Formula & Symmetry & Case & Theory & Density of states within about 0.4 eV of the Fermi energy [states/eV per atom] \\
\hline
Hf$_2$Zr$_2$N$_3$ & P$\bar{1}$, #2 & O incorporated on the N sublattice (next to 2 Hf and 4 Zr), 1 in every 12 substituted & PBEsol & 0.375 \\